{"compound": "ZrW2AlC2", "space_group": "P63/mmc", "method": "sX-LDA", "remark": "doubtful: the average over energy may be far from the value at the Fermi level itself, and can even change the other way", "density of states within about 0.4 eV of the Fermi level [states/eV per atom]": 0.382}
{"compound": "NiPdPt6Ge4", "space_group": "Pm", "method": "PBEsol", "density of states within about 0.4 eV of the Fermi level [states/eV per atom]": 0.310}
{"compound": "Ge₃Si₆C₅", "space_group": "No. 160", "system": "under 1 GPa", "method": "GFN1-xTB (tight binding)", "remark": "doubtful: it relaxed to a cell whose proportions differ from the given one's by over 8%", "density of states within about 0.4 eV of the Fermi level [states/eV per atom]": 0.294}
{"compound": "HfTa₂Ir₃Zn₆", "space_group": "No. 35", "method": "HSE06", "density of states within about 0.4 eV of the Fermi level [states/eV per atom]": 0.326}
{"compound": "Mg₂Mo₄NiRh₅", "space_group": "No. 139", "system": "(001) plane strained biaxially by +2%, remaining dimensions unchanged", "method": "r2SCAN", "density of states within about 0.4 eV of the Fermi level [states/eV per atom]": 0.698, "mean in-plane stress, positive in tension [GPa]": 8.866}
{"compound": "ordered Ir₂Si₀.₅Ge₀.₅", "space_group": "No. 31", "system": "+3.6% [100]/[001] shear strain", "method": "r2SCAN", "density of states within about 0.4 eV of the Fermi level [states/eV per atom]": 0.480, "energy relative to the unstrained cell [meV/atom]": 6.126, "shear stress [GPa]": 3.914}
{"compound": "Pt5Al3", "space_group": "Pbam", "method": "rev-vdW-DF2", "density of states within about 0.4 eV of the Fermi level [states/eV per atom]": 0.289}
{"compound": "GaAs", "space_group": "No. 63", "method": "HSE06", "density of states within about 0.4 eV of the Fermi level [states/eV per atom]": 0.274}
{"compound": "InGeBi", "space_group": "No. 62", "system": "at the lattice parameters of InSnBi", "method": "PBEsol", "density of states within about 0.4 eV of the Fermi level [states/eV per atom]": 0.491}
{"compound": "Ba₃Ta₂CrO₉", "space_group": "No. 164", "method": "PBEsol", "density of states within about 0.4 eV of the Fermi level [states/eV per atom]": 0.132, "spin polarisation near the Fermi level [%]": -78.51, "shear modulus (Hill average) [GPa]": 105.0, "Young's modulus (Hill average) [GPa]": 263.0, "elastic constant C11 [GPa]": 313.6, "elastic constant C12 [GPa]": 105.9}
{"compound": "Ni₃GeSe₄", "space_group": "No. 38", "method": "PBEsol", "density of states within about 0.4 eV of the Fermi level [states/eV per atom]": 0.784, "energy relative to the I-42m order [meV/atom]": 25.01}
{"compound": "NbWB₂", "space_group": "No. 1", "system": "ordering with P1 symmetry, 55% of pairs unlike", "method": "PBEsol", "remark": "doubtful: it relaxed to a cell whose proportions differ from the given one's by over 8%", "density of states within about 0.4 eV of the Fermi level [states/eV per atom]": 0.347, "energy relative to the Amm2 order [meV/atom]": 1.167}
{"compound": "Ag4InGa", "space_group": "Cmcm", "system": "-1.5% biaxial strain in the (100) plane, other dimensions held", "method": "r2SCAN", "density of states within about 0.4 eV of the Fermi level [states/eV per atom]": 0.216, "energy relative to the unstrained cell [meV/atom]": 5.507, "mean in-plane stress, positive in tension [GPa]": -3.440}
{"compound": "Pt₂PdFe₉", "space_group": "No. 123", "system": "-1.5% strain along [001], no Poisson relaxation", "method": "PBEsol", "density of states within about 0.4 eV of the Fermi level [states/eV per atom]": 1.218, "spin polarisation near the Fermi level [%]": -31.54, "largest spin moment on one atom [μB]": 2.640}
{"compound": "FePd₂Au", "space_group": "No. 123", "system": "↑↑↓", "method": "PBEsol+SOC", "density of states within about 0.4 eV of the Fermi level [states/eV per atom]": 0.849, "largest spin moment on one atom [μB]": 3.030, "largest orbital moment on one atom, in size [μB]": 0.065, "energy relative to the parallel start [meV per Fe atom]": 92.65}
{"compound": "ordered HfTaS₂.₅Se₁.₅", "space_group": "No. 156", "system": "under 1.5 GPa", "method": "HSE06+D3(BJ)", "density of states within about 0.4 eV of the Fermi level [states/eV per atom]": 0.260}